MoV2S6 (C2/m); r2SCAN+rVV10; calculated layer band gap 0.00 eV
BiLiO2 (P4/nmm); HSE06; calculated layer band gap 1.99 eV
Gd2SiI2 (P-3m1); HSE06; calculated layer band gap 0.48 eV
Ge3F8 (P21/c); HSE06; calculated layer band gap 6.04 eV
AuTeBr (P21/c); r2SCAN+rVV10; calculated layer band gap 1.52 eV; calculated layer least direct gap 1.62 eV; calculated layer band gap with spin-orbit coupling 1.47 eV
ZnGeF4 (P-1); r2SCAN+rVV10; calculated layer band gap 5.41 eV; calculated layer least direct gap 5.67 eV
NiSbTe3 (C2/m); HSE06; calculated layer band gap 0.25 eV
Pa2SCl8 (C2/m); HSE06; calculated layer band gap 2.72 eV
ordered Tl2Se0.5S0.5 (C2/m); HSE06; calculated layer band gap 1.75 eV
GdPSe3S (P-1); HSE06; calculated layer band gap 2.68 eV
Ba4O3 (R-3m); r2SCAN+rVV10; calculated layer band gap 0.00 eV
C6H8O4Zn (P-1); HSE06; calculated layer band gap 6.45 eV
Ca2P2Se6 (R-3); HSE06; calculated layer band gap 3.42 eV
Ni3P2Se8 (P-3m1); HSE06; calculated layer band gap 1.89 eV
C14H16FeN2O6 (P21/c); HSE06; calculated layer band gap 2.76 eV
HfS2 (R-3m); r2SCAN+rVV10; calculated layer band gap 1.62 eV; calculated layer least direct gap 2.40 eV; calculated layer band gap with spin-orbit coupling 1.56 eV